When NaLi2F3 in Immm (at 3 GPa) is calculated with HSE06@PBE, the calculated minimum vertical band gap is 10.12 eV.

We ran r2SCAN on ordered W0.5Mo0.5O3 in P42_12 and found that its calculated minimum vertical band gap is 0.752 eV.

We ran optB88-vdW on Y2GaAlN4 in Pmm2 (on the lattice of In2GaAlN4) and found that its calculated minimum vertical band gap is 1.466 eV.

When Zn2Na2CSe in P4mm is calculated with mBJ, the calculated minimum vertical band gap is 1.755 eV.

We ran r2SCAN on an isolated sheet of Sb2STe2 and found that its calculated minimum vertical band gap is 1.142 eV.

We ran mBJ on ordered RbAuI2.5Cl0.5 in Cm (-3% biaxial strain in the (100) plane) and found that its calculated minimum vertical band gap is 0.435 eV.

When Ti2BiNaO6 in P4mm is calculated with PBE, the calculated minimum vertical band gap is 2.510 eV. In experiments on Na0.5Bi0.5TiO3 (alloy, R3c), the optical gap is 3.03 eV (ceramic, direct-gap Tauc plot, UV-visible Tauc plot).

We ran HSE06@PBE on SnGa2CaO6 in R-3 (at 3 GPa) and found that its calculated minimum vertical band gap is 5.237 eV.

When GeSi7 in Pmm2 (+1.5% shear strain between [100] and [010]) is calculated with LDA, the calculated minimum vertical band gap is 0.557 eV.

We ran HSE03 on an isolated sheet of ordered In0.5Ga0.5S0.5Se0.5 (+1% uniaxial strain along a shortest lattice vector) and found that its calculated minimum vertical band gap is 1.973 eV.

When SnCdCs2Br5Cl in Amm2 (at 2 GPa) is calculated with HSE06@PBE, the calculated minimum vertical band gap is 1.846 eV.

We ran r2SCAN on GeSiO4 in Cmmm and found that its calculated minimum vertical band gap is 3.879 eV.